formula & space group & functional & result \\
\hline
Mo$_{2}$NbB$_{4}$ & Immm & r²SCAN & orbital-resolved DOS at E$_{F}$ for Nb 4d (eV⁻¹ per Nb atom) 0.44; orbital-resolved DOS at E$_{F}$ for Mo 4d (eV⁻¹ per Mo atom) 0.77; orbital-resolved DOS at E$_{F}$ for B 2p (eV⁻¹ per B atom) 0.084 \\
Pt$_{8}$YSr$_{3}$ & R3m & r²SCAN & orbital-resolved DOS at E$_{F}$ for Sr 4d (eV⁻¹ per Sr atom) 0.47; orbital-resolved DOS at E$_{F}$ for Y 4d (eV⁻¹ per Y atom) 0.96; orbital-resolved DOS at E$_{F}$ for Pt 5d (eV⁻¹ per Pt atom) 0.62 \\
Sn$_{4}$Cu$_{3}$NiCa$_{2}$ & P-4m2 & r²SCAN & orbital-resolved DOS at E$_{F}$ for Ca 3d (eV⁻¹ per Ca atom) 0.36; orbital-resolved DOS at E$_{F}$ for Ni 3d (eV⁻¹ per Ni atom) 0.72; orbital-resolved DOS at E$_{F}$ for Cu 3d (eV⁻¹ per Cu atom) 0.11; orbital-resolved DOS at E$_{F}$ for Sn 5s (eV⁻¹ per Sn atom) 0.070; orbital-resolved DOS at E$_{F}$ for Sn 5p (eV⁻¹ per Sn atom) 0.46 \\
La$_{2}$SrP & R3m & r²SCAN+rVV10 & orbital-resolved DOS at E$_{F}$ for Sr 4d (eV⁻¹ per Sr atom) 0.26; orbital-resolved DOS at E$_{F}$ for La 5d (eV⁻¹ per La atom) 0.34; orbital-resolved DOS at E$_{F}$ for La 4f (eV⁻¹ per La atom) 0.032; orbital-resolved DOS at E$_{F}$ for P 3p (eV⁻¹ per P atom) 0.029 \\
HfAgAu & I4mm & r²SCAN & orbital-resolved DOS at E$_{F}$ for Hf 5d (eV⁻¹ per Hf atom) 0.63; orbital-resolved DOS at E$_{F}$ for Ag 4d (eV⁻¹ per Ag atom) 0.036; orbital-resolved DOS at E$_{F}$ for Au 5d (eV⁻¹ per Au atom) 0.057 \\
Pd$_{4}$La$_{3}$ & Cmcm & r²SCAN & orbital-resolved DOS at E$_{F}$ for La 5d (eV⁻¹ per La atom) 0.91; orbital-resolved DOS at E$_{F}$ for La 4f (eV⁻¹ per La atom) 0.076; orbital-resolved DOS at E$_{F}$ for Pd 4d (eV⁻¹ per Pd atom) 0.12 \\
LaNi4Cu & P-6m2 & r²SCAN & orbital-resolved DOS at E$_{F}$ for La 5d (eV⁻¹ per La atom) 0.27; orbital-resolved DOS at E$_{F}$ for La 4f (eV⁻¹ per La atom) 0.042; orbital-resolved DOS at E$_{F}$ for Ni 3d (eV⁻¹ per Ni atom) 0.85; orbital-resolved DOS at E$_{F}$ for Cu 3d (eV⁻¹ per Cu atom) 0.11 \\
Pd$_{9}$CaBa$_{2}$ & R-3m & r²SCAN & orbital-resolved DOS at E$_{F}$ for Ba 5d (eV⁻¹ per Ba atom) 0.14; orbital-resolved DOS at E$_{F}$ for Ca 3d (eV⁻¹ per Ca atom) 0.11; orbital-resolved DOS at E$_{F}$ for Pd 4d (eV⁻¹ per Pd atom) 0.97 \\
KGdAuSe3 & Cmcm & r²SCAN+rVV10 & orbital-resolved DOS at E$_{F}$ for Gd 5d (eV⁻¹ per Gd atom) 0.16; orbital-resolved DOS at E$_{F}$ for Gd 4f (eV⁻¹ per Gd atom) 0.054; orbital-resolved DOS at E$_{F}$ for Au 5d (eV⁻¹ per Au atom) 0.63; orbital-resolved DOS at E$_{F}$ for Se 4p (eV⁻¹ per Se atom) 0.88 \\
NaCl-type ZrAs & - & r²SCAN & orbital-resolved DOS at E$_{F}$ for Zr 4d (eV⁻¹ per Zr atom) 0.84; orbital-resolved DOS at E$_{F}$ for As 4s (eV⁻¹ per As atom) 0.009; orbital-resolved DOS at E$_{F}$ for As 4p (eV⁻¹ per As atom) 0.11 \\
Ni$_{3}$Sc$_{2}$Si$_{5}$ & Cmc2$_{1}$ & r²SCAN & orbital-resolved DOS at E$_{F}$ for Sc 3d (eV⁻¹ per Sc atom) 0.49; orbital-resolved DOS at E$_{F}$ for Ni 3d (eV⁻¹ per Ni atom) 0.22; orbital-resolved DOS at E$_{F}$ for Si 3p (eV⁻¹ per Si atom) 0.12 \\
YbPb & P4/mmm & r²SCAN & orbital-resolved DOS at E$_{F}$ for Yb 5d (eV⁻¹ per Yb atom) 0.28; orbital-resolved DOS at E$_{F}$ for Yb 4f (eV⁻¹ per Yb atom) 0.55; orbital-resolved DOS at E$_{F}$ for Pb 6s (eV⁻¹ per Pb atom) 0.058; orbital-resolved DOS at E$_{F}$ for Pb 6p (eV⁻¹ per Pb atom) 0.36 \\
CuSr$_{2}$SbP & Cmc2$_{1}$ & r²SCAN+rVV10 & orbital-resolved DOS at E$_{F}$ for Sr 4d (eV⁻¹ per Sr atom) 0.19; orbital-resolved DOS at E$_{F}$ for Cu 3d (eV⁻¹ per Cu atom) 0.25; orbital-resolved DOS at E$_{F}$ for Sb 5s (eV⁻¹ per Sb atom) 0.015; orbital-resolved DOS at E$_{F}$ for Sb 5p (eV⁻¹ per Sb atom) 0.61; orbital-resolved DOS at E$_{F}$ for P 3p (eV⁻¹ per P atom) 0.45 \\
SnSbAs & P3m1 & r²SCAN+rVV10 & orbital-resolved DOS at E$_{F}$ for Sn 5s (eV⁻¹ per Sn atom) 0.058; orbital-resolved DOS at E$_{F}$ for Sn 5p (eV⁻¹ per Sn atom) 0.45; orbital-resolved DOS at E$_{F}$ for Sb 5s (eV⁻¹ per Sb atom) 0.050; orbital-resolved DOS at E$_{F}$ for Sb 5p (eV⁻¹ per Sb atom) 0.59; orbital-resolved DOS at E$_{F}$ for As 4s (eV⁻¹ per As atom) 0.069; orbital-resolved DOS at E$_{F}$ for As 4p (eV⁻¹ per As atom) 0.34 \\
InPt$_{6}$Pd$_{2}$ & P4$_{2}$/mnm & r²SCAN & orbital-resolved DOS at E$_{F}$ for Pd 4d (eV⁻¹ per Pd atom) 0.92; orbital-resolved DOS at E$_{F}$ for Pt 5d (eV⁻¹ per Pt atom) 1.04; orbital-resolved DOS at E$_{F}$ for In 5s (eV⁻¹ per In atom) 0.075; orbital-resolved DOS at E$_{F}$ for In 5p (eV⁻¹ per In atom) 0.14 \\
Sn$_{4}$PtRh$_{3}$La$_{2}$ & P-4m2 & r²SCAN & orbital-resolved DOS at E$_{F}$ for La 5d (eV⁻¹ per La atom) 0.82; orbital-resolved DOS at E$_{F}$ for La 4f (eV⁻¹ per La atom) 0.093; orbital-resolved DOS at E$_{F}$ for Rh 4d (eV⁻¹ per Rh atom) 0.77; orbital-resolved DOS at E$_{F}$ for Pt 5d (eV⁻¹ per Pt atom) 0.59; orbital-resolved DOS at E$_{F}$ for Sn 5s (eV⁻¹ per Sn atom) 0.050; orbital-resolved DOS at E$_{F}$ for Sn 5p (eV⁻¹ per Sn atom) 0.47 \\